Computed values

Crystal & Space group & Case & Functional & Result \\
\hline
Ca12Si3O16(OH)4 & P4_2/n & - & PBEsol & enthalpy of formation -2.78 eV atom⁻¹ \\
YSc3S6 & Ia-3 & - & r2SCAN & bulk modulus B0 75 GPa \\
Zr4NbGe3 & I4/mcm & - & r2SCAN & calculated density 7.40 g/cm3; ΔE vs. competing phases 48 meV per atom; atomization energy per atom 5.91 eV atom⁻¹; D(EF) 0.54 per eV per atom \\
Na3SbO & P21 & (110) surface & r2SCAN+rVV10 & specific surface energy 0.45 J/m2 \\
Re2Au5Al2Si2 & I4/mmm & - & r2SCAN & net magnetic moment μ 0.00 μB/atom \\
K4Sc14Se21 & C2/m & - & LDA & calculated density 4.36 g/cm3; ΔE vs. competing phases 33 meV per atom; D(EF) 0.26 per eV per atom \\
Ni2TiIn & Pmma & - & r2SCAN & calculated density 8.13 g/cm3; ΔE vs. competing phases 115 meV per atom; atomization energy per atom 4.37 eV atom⁻¹; D(EF) 0.76 per eV per atom \\
Co2MnGe(210) surface & Fm-3m & - & r2SCAN & workfunction 4.21 eV \\